Calculated properties

compound & space group & system & functional & remark & calculated band gap E$_g$ [eV] & experiment \\
\hline
Nb$_2$O$_5$ (niobia) & Pmmn & uniaxially strained by +2% along [001] & HSE06@PBE & - & 4.32 & Nb2O5 (phase not stated): band gap = 3.4 eV (n-type) \\
Sn$_4$S$_2$SeTe & Pm & - & rev-vdW-DF2 & - & 0.41 & - \\
InAlO3 & Cm & - & HSE06@PBE & - & 3.68 & - \\
Bi2TiWO8 & C2 & - & HSE & - & 3.04 & - \\
ordered InP$_{0.5}$As$_{0.5}$ & Pm & under biaxial strain of +0.5% in the (001) plane & GGA-PBEsol & - & 0.00 & - \\
BiSbTe$_3$ & R3m & - & PBE+D3(BJ) & doubtful: the gap is so narrow that the bands may be crossed or inverted & 0.08 & - \\
YGaAl$_2$N$_4$ (yttrium gallium aluminum nitride) & P$\bar{4}$2m & uniaxially strained by -0.5% along [001] & HSE06@PBE & - & 3.09 & - \\
Bi$_2$Se$_2$Te & - & two-dimensional structure & rSCAN & - & 1.17 & - \\